| Formula | System | Functional | Remark | 0 K thermochemical limit for the reaction [eV] |
|---|---|---|---|---|
| electron-impact ion-pair formation from gas-phase CF₃CF₂CHF₂ giving CF₃CF₂CHF⁺ and F⁻ | parent molecule: 1,1,1,2,2,3,3-heptafluoropropane | r2SCAN-D4//ωB97X-D3(BJ) | not checked against measurements | 11.17 |
| gas-phase dissociative electron attachment e⁻ + AlMe2(NH2) → AlMe(NH2) + CH3⁻ | - | ωB97M-V//ωB97X-D3(BJ) | not checked against measurements | 3.64 |
| the gas-phase dissociative electron attachment e⁻ + SiCl2(NMe2)2 → SiCl(NMe2)2 + Cl⁻ | - | ωB97M-V//ωB97X-D3(BJ) | not checked against measurements | 1.44 |
| the gas-phase dissociative ionization e⁻ + CoF(OH) → CoF⁺ + OH + 2 e⁻ | - | B2GP-PLYP-D3(BJ)//ωB97X-D3(BJ) | not checked against measurements; an electronic state is unsure | 12.88 |
| electron-attachment-induced cleavage of vapor-phase HCS into neutral CH and the atomic sulfur anion | - | ωB97M-V//ωB97X-D3(BJ) | not checked against measurements | 3.91 |
| the gas-phase dissociative electron attachment e⁻ + SnMe(OH)3 → SnMe(OH)2⁻ + OH | - | ωB97M-V//ωB97X-D3(BJ) | not checked against measurements | 1.63 |
| gas-phase dissociative ionization e⁻ + GeH3(SiMe3) → GeH2(SiMe3)⁺ + H + 2 e⁻ | - | ωB97M-V//ωB97X-D3(BJ) | not checked against measurements | 10.25 |
| gas-phase dissociative ionization e⁻ + SeMe(NCO) → SeMe⁺ + NCO + 2 e⁻ | - | B2GP-PLYP-D3(BJ)//ωB97X-D3(BJ) | not checked against measurements | 11.49 |
| the gas-phase dissociative ionization e⁻ + TiCp(OMe) → TiCp + OCH3⁺ (rearranged) + 2 e⁻ | - | r2SCAN-D4//ωB97X-D3(BJ) | not checked against measurements; a ground state's spin is unsure | 12.36 |
| gas-phase dissociative ionization e⁻ + SiCl(NMe2) → Si(NMe2) + Cl⁺ + 2 e⁻ | - | PBE0-D3(BJ)//ωB97X-D3(BJ) | not checked against measurements | 17.43 |
| gas-phase dissociative electron attachment e⁻ + PhOMe → OPh⁻ + CH3 | parent molecule: anisole | PBE0-D3(BJ)//ωB97X-D3(BJ) | not checked against measurements | 0.48 |
| the gas-phase dissociative ionization e⁻ + TaCl(NMe2) → TaCl + NMe2⁺ + 2 e⁻ | - | B2GP-PLYP-D3(BJ)//ωB97X-D3(BJ) | not checked against measurements; a ground state's spin is unsure; spin-contaminated; the ion is taken intact, though it has a lower isomer | 13.21 |
| dissociative ionization of gaseous GaH₂Br into GaHBr + H⁺ + 2 e⁻ by electron impact | - | ωB97M-V//ωB97X-D3(BJ) | not checked against measurements | 16.73 |
| the gas-phase dissociative electron attachment e⁻ + SiH2Me → SiH2 + CH3⁻ | - | CCSD(T)//ωB97X-D3(BJ) | not checked against measurements | 2.67 |
| electron-impact ion-pair formation from gas-phase InCl(NH₂) giving In(NH₂)⁺ and Cl⁻ | - | PBE0-D3(BJ)//ωB97X-D3(BJ) | not checked against measurements | 6.64 |
| gas-phase dissociative ionization e⁻ + SnMe2(SiH3) → SnMe(SiH3) + CH3⁺ + 2 e⁻ | - | PBE0-D3(BJ)//ωB97X-D3(BJ) | not checked against measurements | 11.82 |